Calculated properties

Q: What does DFT (PBE) give for the neutral C vacancy (site 3 of 3) in trigonal Ge₄SnC₃ (space group #156) (32-atom cell)?
A: The mean outward displacement of first-shell atoms from the defect site is 0.159 Å and the displacement d_max of the most displaced host atom is 0.159 Å.

Q: What does DFT (PBE) give for rhombohedral AlScYLaO₆ (space group #146)?
A: The D_calc is 5.458 g cm⁻³, the ⟨dNN⟩ is 2.027 Å, the lattice parameter along the a axis is 5.563 Å, the unit-cell parameter c is 13.48 Å, the mean La–neighbor distance (3 nearest neighbors) is 2.370 Å and the mean Y–neighbor distance (3 nearest neighbors) is 2.277 Å.

Task: estimate the r2SCAN meta-GGA result for the (111) facet of Cu3Au-type Zn₃Ti (11.1 Å film).
Answer: work function Φ 3.89 eV

Q: What does DFT (PBEsol) give for the (010) surface of Ta2Mo2AsP3 (space group Cm) (5.0 Å film)?
A: The surface energy σ is 2.74 J/m^2.

Q: What does DFT (PBEsol) give for rhombohedral GaIn₂Sc₂N₅ (space group #160)?
A: The lattice parameter along the a axis is 3.187 Å and the unit-cell parameter c is 38.70 Å.

Q: What does DFT (PBE) give for a Cl-for-Se substitution (next to 1 Cd, 1 Mg and 4 Sn) in orthorhombic Sn₂CdMgSe₄ (space group #65) (25% Cl) (remark: doubtful)?
A: The average DOS within approximately ±0.4 eV of the Fermi level is 0.287 states/eV per atom.

Q: What does PET-OMat-S (machine-learned potential) give for Li substituting for Mg (site 2 of 2) in Mg4GeSiO8 (space group P3m1) (1 in 8)?
A: The energy of substitution is 3.77 eV.

Task: estimate the r2SCAN+D3(BJ) result for an atomically thin sheet of monoclinic Sn₂ZrS₆ (space group #12) (2 layers).
Answer: electron affinity 5.68 eV